Calculated properties

[HSE06 hybrid DFT] CsHg2TlTeSe3 [P1] (remark: doubtful: it includes the strain energy of another functional's geometry): enthalpy of mixing ΔH_mix from the I222 end members CsHg₂TlTe₄ and CsHg₂TlSe₄ = 4.067 meV per atom